First-principles data

Task: estimate the DFT (PBEsol) result for Ti5AgAl4 [P4/mmm].
Answer: lowest optical phonon frequency at Γ (imaginary shown as negative) 72.26 cm^-1, ρph(300 K) in the ab plane 19.62 uOhm cm, c-axis ρe-ph at room temperature 53.95 uOhm cm, electron-phonon coupling constant λ 0.377 and electron mean free path at room temperature 4.500 nm

Task: estimate the r2SCAN meta-GGA result for GaAl3P2Bi2 [R3m] (+0.75% biaxial strain in the (0001) plane) (remark: without LO-TO splitting).
Answer: maximum zone-center phonon frequency (no LO-TO splitting) 426 cm^-1

Task: estimate the DFT (PBEsol) result for ZrTi4VN6 [P3m1].
Answer: formation energy from the elements -1.77 eV/atom

Task: estimate the DFT-LDA result for SrCoIn2 [Cmcm].
Answer: mean density of states in a window of roughly ±0.4 eV centred on EF 0.877 states/eV per atom

Task: estimate the HSE06 hybrid DFT result for CdAlSbS [R3m].
Answer: calculated minimum direct energy gap 1.038 eV

Task: estimate the mBEEF result for LiCu3 [Pm-3m].
Answer: mean atomic volume 11.4 Å3/atom

Task: estimate the r2SCAN+SOC result for CaCu2Au3 [P6/mmm] (on the lattice of CaCu2Zn3).
Answer: mean density of states in a window of roughly ±0.2 eV centred on EF 0.319 states/eV per atom

Task: estimate the MS-PBEl result for NaLiH2S2 [C2].
Answer: calculated energy band gap 4.12 eV

Q: What does HISS give for RuPdNi2 [P4/mmm] (on the lattice of MnPdNi2) (remark: doubtful: the cells may be in different spin or electronic states, so their differences needn't come from the stated change; without LO-TO splitting)?
A: The maximum zone-center phonon frequency (no LO-TO splitting) is 228 cm^-1.

Task: estimate the rev-vdW-DF2 result for SnSeTe [P-3m1] (on the lattice of TiSeTe).
Answer: mean density of states in a window of roughly ±0.2 eV centred on EF 0.436 states/eV per atom

Task: estimate the r2SCAN meta-GGA result for CdMg4Se4Te [Imm2].
Answer: electron effective mass m* 0.20 m_0

Q: What does optB88-vdW give for VW [Fd-3m] (-0.75% biaxial strain in the (111) plane)?
A: The mean density of states in a window of roughly ±0.2 eV centred on EF is 0.869 states/eV per atom and the Fermi velocity averaged over the Fermi surface is 5.283 10⁵ m/s.